Simulation summary

1. substrate-free ZrO2 film 10 cation layers thick, cut parallel to the (111) plane of the monoclinic P21/c crystal, zero adsorbate coverage: r2SCAN+rVV10 (remark: not checked against measurements) surface stress along the cell's 7.33 Å edge (positive if tensile) 4.51 N/m, surface stress perpendicular to the cell's 7.33 Å edge (positive if tensile) 1.88 N/m, magnitude of the shear surface stress along the cell's 7.33 Å edge 1.37 N/m